Computed values

Pt3SSe3Te2 (P3m1, no. 156), neutral platinum monovacancy (VPt) (next to 6 Se), pure-element reservoirs, 36-atom supercell by GGA-PBE (remark: doubtful: it includes the strain energy of another functional's geometry) => defect formation energy 2.45 eV